- ordered Sr₄Te₀.₅Se₂.₅ (No. 12): PBEsol calculated VBM–CBM gap 0.00 eV
- SrCaSi(110) slab (No. 216), 7.8 Å thick film: HSE12s calculated VBM–CBM gap 0.27 eV